Calculated properties

HSE06 on r²SCAN geometries gives a Zn atom (bonded to 4 O; 3.19 Å from the defect) at an O vacancy holding one H (charge +1; as H on metal; the missing O was bonded to 1 In, 1 Ga and 1 Zn; nearest metals Zn at 1.9 Å, In at 2.1 Å, Ga at 2.7 Å, Zn at 3.4 Å and Zn at 3.4 Å) in amorphous InGaZnO4 of low density (5.53 g/cm³) (remark: such values missed their lab check; a learned potential made the glass; includes a lasting rearrangement of the glass; the sign means little, as η is near 1) a zinc-67 quadrupolar coupling C_Q of -28.9 MHz.